Computed values

[r²SCAN] SrInF6 in Fm-3m, no. 225: lowest optical-branch frequency at the BZ center (negative for an imaginary mode) = 22.07 cm-1
[r²SCAN] Bi6WO12 in R-3, +4.5% shear strain between [1-100] and [11-20] (remark: without LO-TO splitting): ω_max(Γ) = 814 cm-1
[PBEsol+DMFT] Mg4Mn4Sn2SiGe in Imm2, no. 44: largest persistent d-electron local moment in the paramagnet = 3.169 μ_B, maximum instantaneous local moment of a d shell = 3.394 μ_B
[GGA-PBEsol] Ag4IrCu in I422, no. 97, with the lattice vectors of Mg4IrCu (remark: without LO-TO splitting): ω_max(Γ) = 194 cm-1
[PET-MAD-S 1.6 (machine-learned potential)] ordered GaAs0.5Sb0.5 in Pmm2, no. 25: average κ_L at 300 K = 17.89 W m⁻¹ K⁻¹, direction-averaged lattice contribution to the thermal conductivity at 300 K with every element isotopically pure = 18.20 W m⁻¹ K⁻¹
[revM06] Pb2Cd3S3Te2 in R3m, no. 160: calculated energy band gap = 2.02 eV
[MACE-MPA-0 (machine-learned potential)] Ta2CrCo in Fm-3m, no. 225: longitudinal wave speed c_L in a polycrystal = 5.217 km/s, aggregate shear-wave velocity V_S = 2.563 km/s, θ_D from elastic constants = 350.9 K
[MACE-MPA-0 (machine-learned potential)] ScNbAl4 in F-43m, no. 216 (remark: without LO-TO splitting): ω_max(Γ) = 481 cm-1
[r²SCAN] ScHfSn in P4/nmm: length of lattice vector a = 4.232 angstrom, c lattice constant = 7.815 angstrom, mass density = 8.117 g/cm³, average nearest-neighbor distance = 3.007 angstrom
[SCAN] Ir7Cd in Fm-3m, no. 225 (remark: doubtful): density of electronic states g(E) within roughly 0.2 eV on either side of the Fermi level = 0.731 states/eV per atom
[PBEsol on HSE06 bands + spin-orbit coupling] GaAl3N4 in P-4m2, -2.4% biaxial strain in the (001) plane: μ_n (directional avg., T = 300 K) = 555.5 cm² V⁻¹ s⁻¹, average electron mobility in the strained plane at 300 K = 513.4 cm² V⁻¹ s⁻¹, electron drift mobility at 300 K, perpendicular to the strain plane = 639.6 cm² V⁻¹ s⁻¹, 300 K hole mobility μ_p, avg. over crystal directions = 37.01 cm² V⁻¹ s⁻¹, μ_p (∥ strained plane, avg., 300 K) = 45.39 cm² V⁻¹ s⁻¹, μ_h (300 K, perpendicular to the strained plane) = 20.26 cm² V⁻¹ s⁻¹; vs experiment: Al0.75Ga0.25N (alloy, P63mc): electron mobility 26 cm²/(V s) (film, 5.6e+18 carriers per cm³, n-type, Si-doped)
[GGA-PBEsol] Sr2CaCo3Si6 in C2/m (remark: without LO-TO splitting): ω_max(Γ) = 392 cm-1